At the LDA (VWN) level, NbNi2Si2 in I4/mmm shows a N(E) within ~0.2 eV of EF of 0.588 states/eV per atom.
At the HSE06 level, molybdenum monoarsenide (MoAs) in P-6m2, #187 (-3% strain along [0001], no Poisson relaxation) shows a N(E) within ~0.2 eV of EF of 0.348 states/eV per atom and a mean carrier speed at the Fermi energy of 6.693 10⁵ m/s.